{"compound": "orthorhombic SnGeO4", "space_group": "Cmmm", "system": "(100) surface, 12.9 Å thin film", "method": "PBE+D3", "remark": "doubtful: it includes the strain energy of another functional's geometry", "surface formation energy [J/m²]": 1.23}
{"compound": "orthorhombic VTiHfN3", "space_group": "Imm2", "system": "(010) surface, 4.4 Å thin film", "method": "DFT-PBE", "remark": "doubtful", "magnetic moment per atom [Bohr magnetons per atom]": 0.14}
{"compound": "monoclinic KSbS2", "space_group": "C2/c", "method": "PET-MAD-S 1.6 (machine-learned potential)", "mean atomic volume [A^3/atom]": 29.8}
{"compound": "orthorhombic Y2PF3", "space_group": "Cmmm", "system": "neutral fluorine vacancy (VF) (site 1 of 2), 24-atom host supercell", "method": "DFT-PBEsol", "remark": "doubtful: the moment doesn't fit the electron count, so bands are partly filled on this k-mesh", "total spin magnetic moment of the cell [Bohr magnetons]": 0.554, "maximum local spin moment [Bohr magnetons]": 0.014}
{"compound": "CdCl2-type CoCl2", "space_group": "R-3m", "system": "sheet, 2 layers", "method": "LDA+U", "electron affinity (EA) [eV]": 5.36}
{"compound": "trigonal AlNiCo", "space_group": "P3m1", "system": "(11-20) surface, 6.5 Å thin film", "method": "DFT-PBEsol", "surface formation energy [J/m²]": 2.01}
{"compound": "wurtzite CdS", "space_group": "P63mc", "system": "(10-10) surface, 18.1 Å film", "method": "DFT-r2SCAN", "ionization energy [eV]": 6.22, "measured": "CdS (P63mc): ionisation energy = 7.21 eV"}
{"compound": "Sn2InAu", "system": "slab model of the (110) surface, approximately 7 Å thick, indexed in the ordered unit cell, with Pd on the outermost In sites", "method": "DFT-PBEsol", "remark": "doubtful", "mean density of states in a window of roughly ±0.2 eV centred on EF [states/eV per atom]": 0.529}
{"compound": "orthorhombic Hf3P2", "space_group": "Pnma", "system": "niobium dopant on a hafnium site (NbHf) (site 1 of 3), 1 of 24 replaced", "method": "DFT-PBEsol", "length of lattice vector a [angstrom]": 10.06, "b [angstrom]": 3.560, "cell length c [angstrom]": 9.715, "average of the 4 shortest interatomic distances from the doping site [angstrom]": 2.640, "change in average atomic volume [%]": -0.491}
{"compound": "hexagonal-diamond germanium", "space_group": "P6_3/mmc", "system": "(11-20) surface, 6.0 Å film with H-terminated surfaces", "method": "DFT-PBEsol", "distance between the slab's top and bottom atomic planes, not counting H [angstrom]": 3.920, "minimum pair distance r_min (H atoms omitted) [angstrom]": 2.438}
{"compound": "CaY2Te2Se2", "space_group": "P2/m", "system": "Bi substituting for Se, 1 in 8", "method": "DFT-PBEsol", "energy of substitution [eV]": 3.30}
{"compound": "monoclinic Al4Ni", "space_group": "C2/m", "system": "neutral aluminum-on-nickel antisite defect (AlNi), Ni-rich limit, 30-atom supercell", "method": "PET-OMat-S (machine-learned potential)", "E_f [eV]": 1.17}
{"compound": "monoclinic Al4PAs3", "space_group": "Pm", "method": "HSEsol", "calculated band gap Eg [eV]": 2.33}
{"compound": "orthorhombic Ga3PAsSb", "space_group": "Imm2", "system": "neutral native antimony interstitial (Sb_i), 30-atom host supercell", "method": "DFT-PBEsol", "largest displacement of a host atom [angstrom]": 1.371}
{"compound": "InP", "system": "(110) film, about 13 Å thick", "method": "DFT-PBE", "calculated band gap Eg [eV]": 1.00}
{"compound": "Bi2AsSbSe3Te3", "system": "ultrathin sheet", "method": "DFT-HSE06", "calculated band gap Eg [eV]": 1.28}